Calculated properties

At the r²SCAN+rVV10 level, BiAg<sub>5</sub>SeS<sub>3</sub> [No. 4] shows a mean atomic volume of 20.4 Å3/atom.
According to DFT-r2SCAN, Sc<sub>3</sub>O<sub>4</sub> [No. 9] has a mean atomic volume of 12.8 Å3/atom.
At the DFT-r2SCAN level, Nb2V5Cu3 [P4/mmm] shows a mean atomic volume of 14.2 Å3/atom.
At the DFT-r2SCAN level, Ta<sub>2</sub>Sc<sub>2</sub>N [No. 129] shows a mean atomic volume of 16.4 Å3/atom.
According to r²SCAN+U, MgY<sub>2</sub>SiO<sub>6</sub> [No. 36] has a mean atomic volume of 12.8 Å3/atom.
At the DFT-r2SCAN level, Fe3Co3C [Pbcm] shows a mean atomic volume of 10.1 Å3/atom.
At the r²SCAN+rVV10 level, ZrSc<sub>2</sub>Y<sub>2</sub>P<sub>3</sub> [No. 12] shows a mean atomic volume of 21.6 Å3/atom.
At the DFT-r2SCAN level, Au<sub>5</sub>Ti<sub>3</sub>Sr [No. 63] shows a mean atomic volume of 19.5 Å3/atom.